HSE06 ΔSCF on r²SCAN geometries predicts that a Ga atom (with a share of the trapped electrons; neighbours O at 1.86, 1.89 and 1.91 Å; nearest metal Ga at 2.71 Å; 1.53 Å from the defect) at an O vacancy (charge 0; the missing O was bonded to 1 In, 2 Ga and 1 Zn; nearest metals Ga at 1.5 Å, Ga at 1.7 Å, Zn at 2.2 Å, In at 2.4 Å and Ga at 3.5 Å) in amorphous form of InGaZnO4 (remark: not checked against measurements; a learned potential made the glass) has a Ga 2p core-level binding energy shift relative to the Ga average in the defect-free film of -0.53 eV.